Computed values

MEAM (force field) gives a (010) slab of Fe₃CoNi₆ [P2₁/m] (4.0 Å thick film) a specific surface energy of 1.87 J m⁻². r²SCAN gives a (100) slab of CaPt₂AlGe [P4/nmm] (6.1 Å thick film) a ⟨d_NN⟩ of 2.580 Å, a slab thickness between the outermost nuclei of 4.764 Å and a smallest interatomic separation of 2.407 Å. rev-vdW-DF2 gives La4Sn2O [I4/mmm] (remark: doubtful: it includes the strain energy of another functional's geometry) a ΔE_f of -1.40 eV atom⁻¹. r2SCAN+D3(BJ) gives vanadium at the Sn position (next to 4 S and 2 Se) in Nb₂Sn₃S₆Se₄ [P1] (1 of 6 replaced) (remark: doubtful: the moment doesn't fit the electron count, so bands are partly filled on this k-mesh) a total magnetic moment per cell of 2.503 Bohr magnetons and a maximum local spin moment of 1.869 Bohr magnetons. HSE06 predicts that Zr at the Sr position in Sr₂SnO₄ [Cmce] (1 of 8 replaced) has a substitution energy of 0.39 eV. HSE06 gives Cs₂K₂ZnSb₂ [R3̄m] a theoretical band gap E_g of 1.44 eV. r²SCAN gives a neutral Si monovacancy (site 2 of 2) in ZrSi₃O₈ [Cmmm] (24-atom simulation cell) a total magnetic moment per cell of 4 Bohr magnetons and a maximum local spin moment of 0.655 Bohr magnetons. r²SCAN gives Se at the P position (5-fold site) in Ca₂Ni₄ZnP₃ [C222] (1 of 9 replaced) an electronic density of states near the Fermi level (within about 0.4 eV) of 0.484 states/eV per atom. TPSSh predicts that Rb₂OsF₂Cl₄ [C2/m] has a theoretical E_LUMO − E_HOMO of 1.474 eV and a maximum local spin moment of 1.591 Bohr magnetons. HSE06 predicts that Bi substituting for As in Ca2Rh2As [P-1] (1 in 6) has an electronic density of states near the Fermi level (within about 0.4 eV) of 0.222 states/eV per atom. PBEsol gives a (112̄0) slab of SrSnS₃ [R3̄] (13.6 Å thick film) an ionisation energy of 5.91 eV. vdW-DF2 gives a neutral Cs antisite on the K site in Cs₂RbK₂CuSb₂ [R3̄m] (pure-element reservoirs, 32-atom supercell) (remark: doubtful: it includes the strain energy of another functional's geometry) a formation energy E_f of 0.35 eV. HSE06 predicts that a neutral W monovacancy (6-fold site) in W₃B₂ [P4/mbm] (in the tungsten-rich limit, using a cell of 30 atoms) (remark: doubtful: it includes the strain energy of another functional's geometry) has a formation energy E_f of 1.95 eV. r²SCAN predicts that a (101̄0) slab of Nb₂V₃Al [P6₃/mmc] (8.4 Å thick film) has a WF of 3.97 eV. r2SCAN+SOC predicts that a (101̄0) slab of Rb₂LiCrI₆ [P3̄m1] (6.8 Å thick film) has a net spin moment of 0.30 μB per atom. PBEsol gives MgPd₅Al₄ [P4/mmm] an elastic stiffness c33 of 170.3 GPa, an elastic stiffness c44 of 85.46 GPa, a Hill-averaged Poisson ratio of 0.350, a longitudinal wave velocity of the polycrystalline aggregate of 5.257 km s⁻¹, a shear sound speed (polycrystalline) of 2.526 km s⁻¹ and a Debye temperature derived from elastic moduli of 347.4 K. HISS gives Fe2CoPt [I-4m2] (remark: doubtful: the cells may be in different spin or electronic states, so their differences needn't come from the stated change) a net spin moment of 2.25 μB per atom. r2SCAN+D4+SOC predicts that BaCa2Au2 [Cmc21] has an electronic density of states near the Fermi level (within about 0.4 eV) of 0.657 states/eV per atom. r²SCAN predicts that a neutral Rb antisite on the Cs site in CsRb₂Ag₃As₂ [R3̄m] (pure-element reservoirs, 32-atom supercell) has a formation energy E_f of 0.17 eV. PET-OMAD-S (machine-learned potential) gives a neutral Ta monovacancy in TaW₂Mo [Imm2] (pure-element reservoirs, 36-atom supercell) a formation energy E_f of 4.25 eV. r2SCAN+SOC gives Ba₄LiAg₃Cu₄As₈ [I4̄2m] (remark: doubtful: it includes the strain energy of another functional's geometry) a ΔE_f of -0.67 eV atom⁻¹. r²SCAN gives Co at the Rh position in AgRhF₄ [P2₁/c] (1 of 4 replaced) a lattice constant a of 5.914 Å, a lattice parameter b of 5.017 Å, a cell parameter along the c axis of 5.283 Å, an average distance from the dopant site to its 6 nearest neighbors of 1.960 Å and a per-atom volume change ΔV/V_0 of -1.094 %. HSE06 predicts that a neutral Pt vacancy in RuPtO4 [I41md] (24-atom cell, from the pure elements) (remark: doubtful: it includes the strain energy of another functional's geometry) has a formation energy E_f of 4.73 eV. PET-OMat-S (machine-learned potential) predicts that Mg2NiAg [P4/mmm] has a K_0 of 74 GPa. r²SCAN gives the (10-10) surface of Cu4Zn3Al2 [P-3m1] (10.8 Å film) a WF of 4.53 eV. r2SCAN+D3(BJ)-ATM+SOC gives a (112̄0) slab of Y₂BiTe [R3̄m] (10.9 Å thick film) an electronic density of states near the Fermi level (within about 0.2 eV) of 0.530 states/eV per atom. PBEsol predicts that CaPtP [P6̄m2] has an electronic density of states near the Fermi level (within about 0.2 eV) of 0.393 states/eV per atom and an average band velocity magnitude at E_F of 7.048 10⁵ m/s. PBEsol predicts that ordered HfTa₂Si₀.₅Ge₁.₅ [Amm2] has a ΔE_f of -0.55 eV atom⁻¹. r²SCAN gives P substituting for O (site 1 of 4) in PbB4O7 [Pmn21] (1 in 28) a total magnetic moment per cell of 1 Bohr magnetons and a maximum local spin moment of 0.312 Bohr magnetons. r²SCAN predicts that Pb at the Co position (12-fold site) in Co₂Al₅ [P6₃/mmc] (1 of 8 replaced) has an electronic density of states near the Fermi level (within about 0.4 eV) of 0.362 states/eV per atom. r²SCAN gives a (110) slab of cotunnite (PbCl₂) [Pnma] (7.2 Å thick film) a specific surface energy of 0.25 J m⁻². rMS-RPBEl predicts that Ta₃Re₃S₁₁Cl [P1̄] (well-separated dopants) (remark: doubtful: it includes the strain energy of another functional's geometry) has a pair association energy (negative favors association) of 0.282 eV.